When P substituting for Ni at the Σ5 (210)[001] symmetric tilt grain boundary in CsCl-type NiAl (one solute atom per 0.73 nm²) is calculated with GGA-PBEsol (remark: not checked against measurements), the segregation energy from a substitutional site in bulk NiAl (negative if bound) (most stable site) is -1.38 eV.